{"formula": "bare TiN(100) surface", "case": "reaction LaCp3 → C15H14La* + H* (by C-H scission, on the surface's metal atoms; LaCp3 = tris(cyclopentadienyl)lanthanum), slab cell with a surface area of 1.16 nm²", "xc": "optB88-vdW//r2SCAN+rVV10", "remark": "r2SCAN+rVV10 missed its lab check on barriers", "activation barrier relative to the adsorbed state [eV]": 1.21, "saddle-point energy relative to the isolated reactants [eV]": -0.09}
{"formula": "amorphous HfO₂ with 6.7×10¹⁴ OH/cm²", "case": "reaction O-H* + GeCl4 → O-GeCl3* + HCl, slab cell with a surface area of 1.19 nm²", "xc": "optB88-vdW//r2SCAN+rVV10", "remark": "r2SCAN+rVV10 missed its lab check on barriers; a higher saddle may lie on the way; one patch of a glass that a learned potential made; the saddle may be that of another motion", "activation barrier relative to the adsorbed state [eV]": 0.53, "saddle-point energy relative to the isolated reactants [eV]": -0.66}
{"formula": "methylated amorphous SiO2 (a model of SiOCH), with 2.8 Si-CH3 and 1.4 OH per nm², carrying the product of O-H* + Ru(EtCp)(NC4H4) → O-Ru(EtCp)* + pyrrole", "case": "reaction Ru(EtCp)* + H2 → RuH(EtCp)* + H* (with that H on an atom that held the fragment), slab cell with a surface area of 1.45 nm²", "xc": "ωB97M-V//r2SCAN+rVV10", "remark": "not checked against measurements; one patch of a glass that a learned potential made; the reference surface relaxed to a lower form; the slab may have a lower form", "activation barrier relative to the adsorbed state [eV]": 1.12, "saddle-point energy relative to the isolated reactants [eV]": 0.53, "reaction energy from the separated reactants to the adsorbed products [eV]": 0.33}